Calculations on the second intermediate in the aqueous cleavage of the Si-Si bond of Si(OSiH3)3-SiH3 (a cluster model of silicon under its native oxide) by HF2⁻ (3 further explicit waters, etchant at 1 mol/L, associative path; at this point: with the bond broken and a new group on the center) with B3LYP-D4/C-PCM yield a Si-Si bond distance (bond to the leaving group) of 4.084 Å, a Si–F bond distance (new bond) of 1.608 Å and an angle between the newly formed bond and the leaving-group bond of 167 °. With B3LYP-D4/C-PCM, we obtain for the second transition state in the aqueous oxidation of the Si-Si bond of SiH2(OH)-SiH2CH3 (a cluster model of carbon-doped silicon) by HO2⁻ (3 further explicit waters, etchant at 1 mol/L, multistep oxidation; at this point: Si-O forms, Si-Si breaks, O-O breaks and H transfer) a Si-Si bond distance (bond to the leaving group) of 2.446 Å and an imaginary-mode frequency ν_i (magnitude) of 438 1/cm. Calculations on the first transition state in the aqueous cleavage of the Si-Si bond of SiH(SiH3)F-SiH3 (a cluster model of silicon) by water (3 further explicit waters, in pure water, associative path; at this point: Si-O forms and 2 H transfers) with B3LYP-D4/C-PCM yield a Si-Si bond distance (bond to the leaving group) of 2.359 Å, an imaginary-mode frequency ν_i (magnitude) of 483 1/cm, a forming Si–O bond distance of 1.822 Å and a bond angle between the attacking and departing groups of 96 °. Calculations on the second intermediate in the aqueous cleavage of the Si-Si bond of Si(OH)3-SiH3 (a cluster model of silicon) by OH⁻ (2 further explicit waters, etchant at 1 mol/L, associative path; at this point: with the bond broken and a new group on the center) with B3LYP-D4/C-PCM yield a Si-Si bond distance (bond to the leaving group) of 4.233 Å. Calculations on the first transition state in the aqueous cleavage of the Si-Si bond of Si(OH)3-SiH3 (a cluster model of silicon) by HF2⁻ (6 further explicit waters, etchant at 1 mol/L, associative path; at this point: Si-F forms) with B3LYP-D4/C-PCM yield a Si-Si bond distance (bond to the leaving group) of 2.326 Å, an imaginary-mode frequency ν_i (magnitude) of 102 1/cm, a forming Si–F bond distance of 2.357 Å and a bond angle between the attacking and departing groups of 71 °. With B3LYP-D4/C-PCM, we obtain for the intermediate in the aqueous oxidation of the Si-Si bond of Si(SiH3)2(OH)-SiH3 (a cluster model of silicon) by HO2⁻ (2 further explicit waters, etchant at 1 mol/L, multistep oxidation; at this point: adduct) a Si-Si bond distance (bond to the leaving group) of 2.482 Å. Calculations on the first intermediate in the aqueous cleavage of the Si-Si bond of Si(OH)3-SiH3 (a cluster model of silicon) by F⁻ with NH4⁺ (3 further explicit waters, etchant at 1 mol/L, its parts already together, associative path; at this point: adduct) with B3LYP-D4/C-PCM yield a Si-Si bond distance (bond to the leaving group) of 2.358 Å, a Si–F bond distance (new bond) of 1.791 Å and an angle between the newly formed bond and the leaving-group bond of 86 °. With B3LYP-D4/C-PCM, we obtain for the intermediate in the aqueous cleavage of the Si-Si bond of SiF3-SiH3 (a cluster model of silicon) by water (3 further explicit waters, in pure water, associative path; at this point: adduct) a Si-Si bond distance (bond to the leaving group) of 2.346 Å, a Si–O bond distance (new bond) of 1.695 Å and an angle between the newly formed bond and the leaving-group bond of 126 °. Calculations on the second transition state in the aqueous oxidation of the Si-Si bond of Si(OH)3-SiH3 (a cluster model of silicon) by H2O2 with NH3 (3 further explicit waters, etchant at 1 mol/L, its parts already together, multistep oxidation; at this point: Si-O forms, Si-Si breaks, O-O breaks and H transfer) with B3LYP-D4/C-PCM yield a Si-Si bond distance (bond to the leaving group) of 2.459 Å and an imaginary-mode frequency ν_i (magnitude) of 436 1/cm. Calculations on the second transition state in the aqueous cleavage of the Si-Si bond of Si(SiH3)F2-SiH3 (a cluster model of silicon) by water (helped by HF) (3 further explicit waters, etchant at 1 mol/L, associative path; at this point: Si-Si breaks) with B3LYP-D4/C-PCM yield a Si-Si bond distance (bond to the leaving group) of 3.365 Å and an imaginary-mode frequency ν_i (magnitude) of 75 1/cm. With B3LYP-D4/C-PCM, we obtain for the first intermediate in the aqueous cleavage of the Si-Si bond of Si(OH)F2-SiH3 (a cluster model of silicon) by F⁻ (3 further explicit waters, etchant at 1 mol/L, associative path; at this point: adduct) a Si-Si bond distance (bond to the leaving group) of 2.348 Å. Calculations on the third transition state in the aqueous cleavage of the Si-Si bond of Si(SiH3)(OH)F-SiH3 (a cluster model of silicon) by HF2⁻ (3 further explicit waters, etchant at 1 mol/L, associative path; at this point: 2 H transfers) with B3LYP-D4/C-PCM yield a Si-Si bond distance (bond to the leaving group) of 4.878 Å and an imaginary-mode frequency ν_i (magnitude) of 491 1/cm. With B3LYP-D4/C-PCM, we obtain for the second intermediate in the aqueous oxidation of the Si-Si bond of SiH2(OH)-Si(SiH3)(GeH3)2 (a cluster model of SiGe) by H2O2 (3 further explicit waters, etchant at 1 mol/L, multistep oxidation; at this point: adduct) a Si-Si bond distance (bond to the leaving group) of 2.352 Å. With B3LYP-D4/C-PCM, we obtain for the second transition state in the aqueous oxidation of the Si-Si bond of Si(SiH3)3-SiH3 (a cluster model of silicon) by HO2⁻ (3 further explicit waters, etchant at 1 mol/L, multistep oxidation; at this point: Si-Si breaks) a Si-Si bond distance (bond to the leaving group) of 3.049 Å and an imaginary-mode frequency ν_i (magnitude) of 45 1/cm. Calculations on the second transition state in the aqueous cleavage of the Si-Si bond of SiH(OH)-SiH2 in the ring SiH(OH)(SiH2)3 (a cluster model of amorphous silicon) by HF2⁻ (3 further explicit waters, etchant at 1 mol/L, associative path; at this point: Si-Si breaks) with B3LYP-D4/C-PCM yield a Si-Si bond distance (bond to the leaving group) of 3.040 Å and an imaginary-mode frequency ν_i (magnitude) of 93 1/cm. Calculations on the first transition state in the aqueous cleavage of the Si-Si bond of SiH2(OH)-SiH2SiH3 (a cluster model of silicon) by OH⁻ (3 further explicit waters, etchant at 1 mol/L, associative path; at this point: Si-O forms) with B3LYP-D4/C-PCM yield a Si-Si bond distance (bond to the leaving group) of 2.340 Å, an imaginary-mode frequency ν_i (magnitude) of 84 1/cm, a forming Si–O bond distance of 2.582 Å and a bond angle between the attacking and departing groups of 78 °.